Q: What does DD-r²SCAN give for Cd on C's site in C (space group Fd-3m) (net spin 2 μB at charge 0 and 1 μB at charge -1)?
A: The trap level Et − Ev (0/-) is 2.70 eV and the trap depth Ec − Et (0/-) is 2.88 eV.

Q: What does r²SCAN ΔSCF on HSE06 geometries give for an O atom (bonded to 1 C at 1.44 Å and 1 Al at 1.74 Å with an angle of 139°; 2.5 Å from the defect's centre; 0.5 Å into the amorphous Al2O3 from the interface at the C face (000-1) of 4H-SiC) at an O vacancy (charge -2; 1.8 Å into the amorphous Al2O3 from the interface at the C face (000-1) of 4H-SiC) in a stack of 4H-SiC(0001) with an overlayer of Al₂O₃ (remark: atoms' shifts narrowly missed their lab check; one small model of the interface)?
A: The XPS binding-energy shift of O 1s from the same atom's defect-free value is -0.79 eV.

Task: estimate the PBE0-D3(BJ)//ωB97X-D3(BJ) result for the gas-phase dissociative electron attachment e⁻ + VCl3(OSiMe3) → VCl3 + OSiMe3⁻ (remark: not checked against measurements).
Answer: thermodynamic threshold (T = 0 K) 1.18 eV

Q: What does optB88-vdW//rev-vdW-DF2 give for CoH(PF₃)₄ on Si-precovered (16.1 nm⁻²), Si-terminated CoSi₂(111) (1.49 nm² surface supercell) (remark: the same calculation in rev-vdW-DF2 missed its lab check on clean surfaces)?
A: The Ead (negative = bound) is -0.71 eV and the adsorption energy penalty vs. the clean surface (positive = weaker binding) is 0.03 eV.

Q: What does PBEsol ΔSCF on r²SCAN geometries give for a Hf atom (bonded to 4 O at 2.02 to 2.18 Å and 1 C at 2.34 Å; 1.8 Å from the defect's centre; 2.4 Å into the monoclinic HfO2(001) from the electrode's outer plane) at an O vacancy (2.1 Å into the monoclinic HfO2(001) from the electrode's outer plane) in a stack of monoclinic HfO2(001) between TaC(001) electrodes (remark: atoms' shifts narrowly missed their lab check; one small model of the interface; the stack has a lower, rebuilt form; atoms move off their sites; without the defect, a final state screened by an electron from the metal, up to 1 eV under the poorly screened one; a final state screened by an electron from the metal, up to 1 eV under the poorly screened one; the frozen core made Hf's shifts 21% too large in test molecules)?
A: The XPS binding-energy shift of Hf 4f from the same atom's defect-free value is -0.20 eV, the initial-state component of the Hf 4f CLS vs. the same atom in the defect-free cell is -0.17 eV and the core-hole screening contribution to the Hf 4f shift with respect to the same atom in the absence of the defect is -0.03 eV.

Q: What does HSE06-D3(BJ)//r²SCAN+rVV10 with a ωB97M-V cluster correction give for the etch step (*Ge)2(*SiCl)SiCl + Cl(g) → (*Ge)(*SiCl)SiCl2 + *Ge• (Cl• breaking the Si-Ge back bond, from the Si side; Ge in place of two of the site's Si neighbours) on Si(100)-(2×1) slab fully Cl-capped at the dimers, one Cl per dimer atom (surface unit cell of 1.18 nm²) (remark: not checked against measurements; its electronic state is in doubt; without the halogen atom's spin-orbit coupling)?
A: The energy of the product relative to the separated reactants is -1.53 eV.

Task: estimate the RPBE//r²SCAN+rVV10 result for the reaction O-Mo(NtBu)2(NMe2)* + H2O → O-Mo(NtBu)(NHtBu)(NMe2)(OH)* (addition across a double bond; following O-H* + Mo(NtBu)2(NMe2)2 → O-Mo(NtBu)2(NMe2)* + HNMe2; the grafted Mo is bonded to one O of the surface) on α-cristobalite SiO2(101) with 4.9 single silanols per nm² (1.63 nm² cell) (remark: not checked against measurements).
Answer: pre-reaction adsorption energy, negative when bound -0.24 eV, E(product) − E(separated reactants) 0.09 eV and energy of the product at the best site found, relative to the separated reactants 0.08 eV

Q: What does B3LYP-D4/C-PCM with no outer waters give for aqueous [Ge(H3SiO4)(H2O)3]⁺ (seesaw, singlet, ligand bound by 1 O, protonated at O ×3; ligand, in any protonation state: silicate)?
A: The Ge–O(ligand) distance is 1.841 Å, the distance from Ge to the nearest coordinated water oxygen is 2.116 Å and the Ge–H2O bond length (max) is 2.649 Å.

Task: estimate the HSE06 (partly with r²SCAN force constants) + T-matrix and Boltzmann transport result for interstitial Ni in monoclinic ZrO2 (space group P21/c) (charge +2, no free-carrier scattering, averaged over directions) (remark: the same calculation in r2SCAN missed its lab check on dopants that give free carriers; the defect's scattering is probably a little low; the host's anharmonic force constants fit less well than usual).
Answer: κL at 300 K with 1 × 10¹⁷ defects/cm³ 10.6 W m-1 K-1, lattice thermal conductivity at 300 K for a defect concentration of 1 × 10¹⁸ cm⁻³ 10.6 W m-1 K-1, lattice thermal conductivity κl (300 K, 1e19 defects/cm³) 10.5 W m-1 K-1, kph (300 K, defect conc. 1e20 cm⁻³) 9.39 W m-1 K-1 and 300 K lattice thermal conductivity at a defect density of 1E21 cm-3 5.80 W m-1 K-1

Task: estimate the PBEsol ΔSCF on r²SCAN geometries result for a defect pair of phosphorus replacing carbon and boron replacing carbon in 4H-silicon carbide (space group No. 186) (4H polytype, charge 0, on the C site with 4 Si at 1.89 Å and the C site with 4 Si at 1.88 to 1.90 Å, atom: P with 4 Si at 2.14 to 2.15 Å, part of the defect) (remark: such values missed their lab check, which had only other elements).
Answer: P 2p core-level binding energy shift relative to substitutional P on the Si site in charge state +1 -3.35 eV

Task: estimate the RPBE result for one V atom adsorbed on the (0001) face of Ru whose fcc hollows are saturated with H (remark: the same calculation in r2SCAN+rVV10 missed its lab check on metal adatoms).
Answer: Ead, free-atom reference (negative for exothermic adsorption) -3.684 eV

Q: What does HSE06 give for rhodium at an interstitial site in beta-silicon nitride (space group No. 176) (charge +2, spin 1/2, about Ci symmetry, nucleus: Si with 4 N at 1.72 to 1.80 Å, 3.45 Å from the atom with the most spin, mean of 2 alike) (remark: the isotropic part lacks core polarization)?
A: The isotropic ²⁹Si hyperfine parameter A_iso is 1.18 MHz and the b(²⁹Si) (A∥ = a + 2b) is -0.30 MHz.